DFT results

compound, space group, functional, volume [Å³/atom]
CsGeIBr2, "P4/mmm, tetragonal", r2SCAN, 36.7
Sn2CS2, "I4/mmm, tetragonal", LDA, 17.3